{"compound": "extra Mg atom in organosilicate glass (SiCOH) with one methyl group to three Si", "system": "charge +2, mean over cells", "method": "r2SCAN+rVV10 on r2SCAN geometries", "remark": "not checked against measurements; the glass is a bond-switching model", "barrier to migrate 10 Å from its lowest site [eV]": 1.78}
{"compound": "potassium interstitial in amorphous Al2SiO5", "system": "charge +1, mean over cells", "method": "PBEsol on r2SCAN geometries", "remark": "not checked against measurements; a learned potential made the glass; a lower path may be missing", "barrier to migrate 10 Å from its lowest site [eV]": 2.46}
{"compound": "interstitial Al atom in phosphosilicate glass with P/Si ratio 1/8", "system": "charge 0, mean over cells", "method": "PBEsol on r2SCAN geometries", "remark": "not checked against measurements; the glass is a bond-switching model; a saddle is unconfirmed; charge or spin leaves the guest in some cells; a lower path may be missing", "barrier to migrate 10 Å from its lowest site [eV]": 5.43}
{"compound": "In_i in a-SiCN:H ([H] = 39 at.%)", "system": "charge +1, mean over cells", "method": "DD-PBE0 on r2SCAN geometries", "remark": "not checked against measurements; the glass is a bond-switching model", "barrier to migrate 10 Å from its lowest site [eV]": 1.00}
{"compound": "potassium interstitial in amorphous ZrO2", "system": "charge +1, mean over cells", "method": "DD-PBE0 on r2SCAN geometries", "remark": "not checked against measurements; a learned potential made the glass; a lower path may be missing", "barrier to migrate 10 Å from its lowest site [eV]": 3.65}
{"compound": "interstitial Cu atom in phosphosilicate glass with P/Si ratio 1/8", "system": "charge +1, mean over cells", "method": "r2SCAN", "remark": "not checked against measurements; the glass is a bond-switching model", "barrier to migrate 10 Å from its lowest site [eV]": 1.06}
{"compound": "an extra Cu atom in amorphous InGaZnO4", "system": "charge +2, mean over cells", "method": "PBEsol on r2SCAN geometries", "remark": "not checked against measurements; a learned potential made the glass; a saddle is unconfirmed", "barrier to migrate 10 Å from its lowest site [eV]": 1.98}
{"compound": "an extra Ni atom in amorphous SiO2", "system": "charge +1, mean over cells", "method": "DD-PBE0 on r2SCAN geometries", "remark": "the same calculation in r2SCAN missed its lab check; a learned potential made the glass", "barrier to migrate 10 Å from its lowest site [eV]": 0.75}